learned potential, on a structure that it relaxed and DFT didn't run on tetragonal K2HgO2(110) slab (I4/mmm, tetragonal) finished: ML-potential ΔE_ads(H2O) on the ML-relaxed, not DFT-relaxed, structure = -0.70 eV
learned potential, on a structure that it relaxed and DFT didn't run on rhombohedral Ce2Co3Ru(0001) slab (R-3m, rhombohedral), slab: large finished: ML-potential ΔE_ads(H2O) on the ML-relaxed, not DFT-relaxed, structure = -0.93 eV, ML-potential ΔE_ads(NH3) on the ML-relaxed, not DFT-relaxed, structure = -0.83 eV, MLIP adsorption energy difference (H2O minus NH3) on an MLIP-relaxed structure without DFT relaxation = -0.103 eV
learned potential, on a structure that it relaxed and DFT didn't run on tetragonal MnNi15Al4(115) slab (P4/mmm, tetragonal), slab: large finished: ML-potential ΔE_ads(H2O) on the ML-relaxed, not DFT-relaxed, structure = -0.49 eV, ML-potential ΔE_ads(NH3) on the ML-relaxed, not DFT-relaxed, structure = -0.80 eV, MLIP adsorption energy difference (H2O minus NH3) on an MLIP-relaxed structure without DFT relaxation = 0.31 eV